- MgO (magnesia), magnesium vacancy adjacent to boron substituting for magnesium (VMg–BMg), charge 0, spin 1/2, about Cs symmetry, nucleus: Mg with 6 O at 2.00 to 2.23 Å, 2.23 Å from the atom with the most spin: r2SCAN on HSE06 geometries (remark: HSE06, which gave the structure, may spread the hole too far) e²qQ/h for ²⁵Mg 3.81 MHz, net spin within the atom's Voronoi cell 0.004 electrons